Computed values

Task: estimate the rev-vdW-DF2//r2SCAN+rVV10 result for the reaction Ru(EtCp)2 → C14H17Ru* + H* (by C-H scission; Ru(EtCp)2 = bis(ethylcyclopentadienyl)ruthenium) at a full inhibitor layer of 1,3-dimethylimidazol-2-ylidene (bound by IMe → C5H7N2* + ½ H2; 3.8 per nm²), less one molecule per cell, on clean (0001) surface of ruthenium (surface cell area 1.57 nm²) (remark: not checked against measurements).
Answer: apparent activation energy relative to the separated reactants 0.41 eV, reaction barrier from the adsorbed state 1.26 eV, change in transition-state energy on inhibition, inhibited minus uninhibited, most favourable site on each surface 2.24 eV and ΔE_rxn (separated reactants → adsorbed products) -0.17 eV

Task: estimate the DFT-r2SCAN result for the (Oᵢ–Al_Ga) defect complex in monoclinic indium gallium zinc oxide (InGaZnO₄) [P2/m, #10] (Ga and Zn ordered in rows, charge +1, C1 but nearly Cs symmetry, local vibrational mode: the 2nd highest of 3) (remark: its lab check passed, but had no case like this; a nearby empty level may soften the modes too much; may lie within the host's longitudinal optical band).
Answer: vibrational frequency in the harmonic approximation 719 1/cm

Q: What does r2SCAN on HSE06 geometries give for P on N's site in beta-Si3N4 [P63/m] (charge -1, spin 1/2, on the N site with 3 Si at a mean 1.74 Å, about C1 symmetry, nucleus: Si with 4 N at 1.73 to 1.75 Å, 3.16 Å from the atom with the most spin) (remark: this charge is never the stable one; the isotropic part lacks core polarization)?
A: The isotropic hyperfine constant a(²⁹Si) is -88.7 MHz and the ²⁹Si dipolar hyperfine coupling T (A∥ = a_iso + 2T) is -3.74 MHz.

Task: estimate the r2SCAN ΔSCF on r2SCAN+rVV10 geometries result for an N atom (in a molecule with no bond to the surface; bonded to 2 C and Si; accepting an H bond from O; one of 2 alike) of intact adsorbed SiMe2(NMe2)2 on amorphous SiO₂ with a surface OH density of 4.1 nm⁻² (surface coverage 0.69 nm⁻²) (remark: not checked against measurements; one small patch, and a learned potential made the glass; the surface is metastable, as it has a lower form).
Answer: N 1s binding energy shift relative to N bonded to 2 C and one Si in gas-phase SiMe2(NMe2)2 1.02 eV, N 1s XPS binding energy shift due to initial-state effects, relative to N attached to 2 C and Si in bis(dimethylamino)dimethylsilane (BDMADMS) vapor 1.68 eV and ΔE_final(N 1s) (screening part of the BE shift, vs N bonded to 2 C and Si in gas-phase SiMe2(NMe2)2) -0.66 eV

Q: What does RPBE//PBE0-D3(BJ) give for the gas-phase reaction MoOF4 → MoOF3 + F?
A: The reaction enthalpy at 298 K is 442.3 kJ mol⁻¹.

Task: estimate the transition-state theory on ωB97M-V//r2SCAN+rVV10 result for the reaction O-H* + HfCp(NMe2)3 → O-Hf(C5H5)(NMe2)2* + HNMe2 (HfCp(NMe2)3 = (cyclopentadienyl)tris(dimethylamido)hafnium) at a full inhibitor layer of pivalic acid (bound by tBuCOOH + OH* → C5H9O2* + H2O; 3.3 per nm²) on OH-terminated amorphous HfO₂ (6.7 OH nm⁻²) (1.19 nm² surface unit cell, gas-phase pressure of 10 Pa) (remark: not checked against measurements; a surface atom is drawn up, over an unknown barrier; an unconfirmed saddle; one patch of a glass that a learned potential made; with estimated vibrations).
Answer: Arrhenius activation energy for reaction from the adsorbed state (250 °C) 2.77 eV, log10 of the rate constant from the adsorbed state in s⁻¹ at 250 °C -18.6, log10 of the reverse rate constant in s⁻¹ at 250 °C 6.0 and log10 of the reactive uptake coefficient at 250 °C -31.4

Q: What does rev-vdW-DF2 give for the reaction SiH4* → SiH3* + H* on Mo(110) precovered with 6.2 Br per nm² (1.12 nm² cell) (remark: this method missed its lab check on clean surfaces' barriers; an adsorbed state may be short-lived)?
A: The reverse activation barrier from the separately adsorbed products is 0.85 eV.

Task: estimate the binary-encounter-Bethe (BEB) theory on Hartree-Fock orbitals with an ωB97M-V threshold result for gaseous S(O)H (name: hydridooxosulfur) (remark: not checked against measurements).
Answer: Maxwellian electron-impact ionization rate coefficient at Te = 2 eV 8.8e-17 m³/s, Maxwellian electron-impact ionization rate coefficient at Te = 3 eV 7.8e-16 m³/s, Maxwellian electron-impact ionization rate coefficient at Te = 5 eV 5.4e-15 m³/s and Maxwellian electron-impact ionization rate coefficient at Te = 10 eV 3e-14 m³/s

Q: What does DFT-r2SCAN give for a free-standing 1.1 nm thick (111) film of Rh [Fm-3m] (5 atomic layers, with 8 O atoms/nm² adsorbed in an ordered layer on the top face) (remark: magnetic here, unlike the bulk, perhaps spuriously)?
A: The O height above the topmost atom of the film is 1.16 Å and the minimum distance between adsorbed O and its nearest Rh neighbor is 1.95 Å.

Q: What does LAK ΔSCF on r2SCAN geometries give for an O atom (of a hydroxyl; neighbours In at 2.15 Å (which has 6 O), In at 2.23 Å (5 O), In at 2.43 Å (5 O); H at 0.976 Å; 0.98 Å from the defect) at interstitial H (charge -1; as a hydroxyl; nearest metals In at 2.6 Å, In at 2.6 Å, Zn at 2.7 Å, In at 2.7 Å and Zn at 2.7 Å) in indium zinc oxide (amorphous, 1 In per 1 Zn) (remark: a learned potential made the glass; the structure isn't a minimum in HSE06; it may ionize in a larger cell; metals trap two of the electrons, and in HSE06 such forms are almost never as stable as charge +1; includes a lasting rearrangement of the glass; without the cell's charged background, about 0.2 eV higher per unit of positive charge)?
A: The O 1s binding energy relative to the average for oxygen in the defect-free film is 1.84 eV.

Task: estimate the r2SCAN-D4//ωB97X-D3(BJ) result for the gas-phase ion-pair process e⁻ + SeH(NCO) → SeH⁺ + NCO⁻ + e⁻ (remark: not checked against measurements).
Answer: 0 K thermochemical threshold energy 8.87 eV

Q: What does ωB97M-V/SMD//B3LYP-D4 with no outer waters give for the aqueous half-reaction [MoOF(OH)4]²⁻ + H⁺ + e⁻ ⇌ [MoF(OH)5]²⁻ (remark: this method missed its lab check; the method's mean absolute error on like measurements is 0.49 V)?
A: The standard electrode potential vs SHE is -0.28 V.